* Mn substituting for Ru at the Σ3 (111)[1-10] symmetric tilt grain boundary in CsCl-type RuAl, 1.62 solute atoms per nm²: r²SCAN nearest-neighbor Mn-Ru distance (shortest) 2.33 Å, nearest-neighbor Mn-Al distance (shortest) 2.54 Å, q_Bader(Mn solute) 0.04 e, dilation normal to the GB plane relative to the clean GB -0.01 Å, manganese solute magnetic moment 3.08 μB
* Mn at a (11-21)[1-100] STGB in hcp Ru, substituting for Ru, 2.39 solute atoms per nm²: r²SCAN nearest-neighbor Mn-Ru distance (shortest) 2.53 Å, q_Bader(Mn solute) 0.72 e, dilation normal to the GB plane relative to the clean GB -0.02 Å, manganese solute magnetic moment 3.24 μB